Calculated properties

| formula | symmetry | functional | result | experimental value |
|---|---|---|---|---|
| rhombohedral As4Ga4HgS | R3m | r²SCAN | ratio of bulk to shear moduli (K/G) 1.72; longitudinal elastic wave velocity (v_l) 4.61 km/s; transverse speed of sound 2.64 km/s; average sound velocity 2.93 km/s; Debye temperature T_D 305 K; minimum phonon thermal conductivity 0.67 W/m-K | - |
| cubic Al2NNiTa3 | Fd-3m | r²SCAN | d_NN(Ta–N) 2.15 angstrom; d_NN(Ni–Al) 2.48 angstrom | - |
| PdIrTeO6 | P-31c | r²SCAN | 4d-projected local density of states at the Fermi level per eV per palladium atom 0.24; 5d-projected local density of states at the Fermi level per eV per iridium atom 1.51; 5s-projected local density of states at the Fermi level per eV per tellurium atom 0.012; 5p-projected local density of states at the Fermi level per eV per tellurium atom 0.045; 2p-projected local density of states at the Fermi level per eV per oxygen atom 0.19 | - |
| tetragonal Ru5Sc3Si2 | P4/mbm | r²SCAN | unscreened plasma frequency 3.47 eV; root-mean-square Fermi velocity 3.19 ×10⁵ m/s; λ × ρ_0 14.4 ×10⁻¹⁶ Ω m²; smallest principal plasma frequency 2.79 eV; largest principal plasma frequency 4.54 eV; product of bulk resistivity and mean free path (ρ_0λ) along the optimal axis 9.05 ×10⁻¹⁶ Ω m² | - |
| AgInF4 | P21/c | r2SCAN shifted to the HSE06 gap | refractive index at 589 nm at 28° to the c axis 1.59; index of refraction for b-polarized light (589 nm) 1.60; 589 nm refractive index along an indicatrix axis inclined at 36° to a 1.62 | - |
| rhombohedral F6FeSc | R-3 | r2SCAN+U | average spin moment per Fe atom including induced moments 5 Bohr magnetons | - |
| monoclinic Ag3Br2Cl6Mn | C2/m | HSE06 | maximum magnitude of the atomic-sphere moment μ(Mn) 3.77 Bohr magnetons; maximum magnitude of the atomic-sphere moment μ(Ag) 0.33 Bohr magnetons; maximum magnitude of the atomic-sphere moment μ(Br) 0.24 Bohr magnetons; maximum magnitude of the atomic-sphere moment μ(Cl) 0.11 Bohr magnetons | - |
| LiScSeS | R3m | r²SCAN | distance to the convex hull 7 meV per atom; E_coh 4.69 eV atom⁻¹; density 3.51 g/cm³ | - |
| monoclinic As4Mg | P21/c | r²SCAN | ΔH_f -0.30 eV atom⁻¹ | As4Mg (P41212): formation enthalpy = -126 kJ/mol (298 K) |
| monoclinic CdCl6CsRu | C2 | HSE06 | calculated band gap E_g 2.08 eV | - |
| orthorhombic Au3Bi2Mg8 | Cmmm | r²SCAN | Bader partial charge averaged over Mg sites 1.53 e; Bader partial charge averaged over Au sites -2.53 e; Bader partial charge averaged over Bi sites -2.32 e | - |
| IrP4 | P21/c | r²SCAN | Bader volume averaged over Ir sites 17.5 Å3; Bader volume averaged over P sites 15.2 Å3 | - |
| tetragonal AuCl6HRb2 | I4/mmm | r2SCAN+rVV10 shifted to the HSE06 gap | refractive index in the long-wavelength limit 1.92; electronic contribution to the dielectric constant 3.69; refractive index at 589 nm 2.04; double refraction at long wavelengths 0.223; birefringence at 589 nm 0.338; lowest photon energy with direct absorption coefficient α_dir ≥ 1 μm⁻¹ 2.84 eV | - |
| triclinic C6H3ONCl4 | P-1 | r2SCAN+rVV10 | electron effective mass 3.80 m_0 | - |
| rhombohedral C6FeMnN6Rb2 | R-3m | r²SCAN | distance to the convex hull 40 meV per atom; E_coh 5.47 eV atom⁻¹; density 2.54 g/cm³ | - |
| AgInSnSe4 | I-4 | r2SCAN with spin–orbit coupling | split-off energy Δ_so 0.27 eV; valence-band spin-splitting energy 0.00 meV; magnitude of the conduction-band spin splitting 0.00 meV; SOC-induced spin-splitting parameter α (conduction band) 0.05 eV Å | - |
| rhombohedral FeNi2O6Ta | R3 | r2SCAN+U | distance to the convex hull 32 meV per atom; density 7.14 g/cm³; formation energy with SOC -2.030 eV atom⁻¹ | - |
| triclinic CdNp4O12 | P-1 | r²SCAN | magnetisation μ_0M 0.17 T | - |
| orthorhombic Cs2NpPt3S6 | Fmmm | r2SCAN+rVV10 | d_NN(Pt–S) 2.34 angstrom; d_NN(Np–S) 2.72 angstrom; d_NN(Cs–S) 3.36 angstrom | - |
| Sr8AuGa2 | Cm | r²SCAN | d_NN(Sr–Ga) 3.19 angstrom; d_NN(Sr–Au) 3.23 angstrom | - |
| tetragonal InMg2Pd2Sc5 | P4/mbm | r²SCAN | electronic density of states at the Fermi level N(E_F) 0.73 per eV per atom | - |
| Y3NiSi3 | Imm2 | r²SCAN | unscreened plasma frequency 2.49 eV; root-mean-square Fermi velocity 3.03 ×10⁵ m/s; λ × ρ_0 25.3 ×10⁻¹⁶ Ω m²; smallest principal plasma frequency 1.79 eV; largest principal plasma frequency 3.06 eV; product of bulk resistivity and mean free path (ρ_0λ) along the optimal axis 17.4 ×10⁻¹⁶ Ω m² | - |
| orthorhombic Al6Fe6Ti | Immm | r²SCAN | magnetisation μ_0M 0.80 T; spin polarisation at the Fermi level -16 % | - |
| monoclinic O2Rb2S2U | C2/m | r2SCAN+rVV10 | cell volume per atom 24.5 Å3/atom | - |
| tetragonal Mg3N4Np | I4/mmm | HSE06 | calculated direct band gap 2.43 eV | - |
| trigonal I6LiRbTi | P312 | r2SCAN+rVV10 | Bader volume averaged over Rb sites 30.2 Å3; Bader volume averaged over Li sites 4.0 Å3; Bader volume averaged over Ti sites 10.5 Å3; Bader volume averaged over I sites 51.3 Å3 | - |
| orthorhombic AgBaMg4 | Pmma | r²SCAN | hyperbolic window width 0.00 eV; mean interband ε″ (800–2500 nm) 36 | - |
| tetragonal GdMg | P4/mmm | r²SCAN | bulk modulus 41 GPa | - |
| monoclinic PuH2CP2O6 | C2/m | r²SCAN | stiffness coefficient c44 34.0 GPa; stiffness coefficient c55 35.2 GPa; stiffness coefficient c66 23.6 GPa; stiffness coefficient c15 -11.8 GPa; stiffness coefficient c25 0.2 GPa; stiffness coefficient c35 3.5 GPa | - |
| Y2Sc3Sb2 | C2/m | r2SCAN+rVV10 | volume scaling exponent of the magnetic moment 1.14; bulk modulus under hydrostatic loading 69.2 GPa | - |
| monoclinic Bi3PS3 | P21/m | r2SCAN+rVV10 | Bader volume averaged over Bi sites 23.5 Å3; Bader volume averaged over P sites 25.7 Å3; Bader volume averaged over S sites 29.5 Å3 | - |
| ADP (H6NO4P) | I-42d | r2SCAN with spin–orbit coupling | valence-band spin-splitting energy 11 meV; magnitude of the conduction-band spin splitting 0.00 meV | - |